Simulation summary

DFT (PBEsol) predicts that GaAlNAs [R3m] has a volume of 16 Å³/atom.

DFT (PBEsol) gives hexagonal BaTiAs2 [P6_3/mmc] (under biaxial strain of +2.4% in the (0001) plane) a density of states within about 0.2 eV of the Fermi level of 0.312 states/eV per atom and a mean in-plane stress, positive in tension of 1.914 GPa.

HISS predicts that orthorhombic Nb2NiSi2 [Immm] has a volume of 14 Å³/atom.

DFT (PBEsol) gives cubic ordered Ga0.75Al0.25N [P-43m] (under biaxial strain of +1.6% in the (001) plane) a lowest optical phonon at the zone centre (negative if imaginary) of 188.3 cm⁻¹, a mean lattice thermal conductivity at 300 K of 106.8 W/(m K), a lattice thermal conductivity across the c axis at 300 K of 108.0 W/(m K), a lattice thermal conductivity along the c axis at 300 K of 104.5 W/(m K) and a mean lattice thermal conductivity at 300 K with a single isotope of each element of 116.5 W/(m K).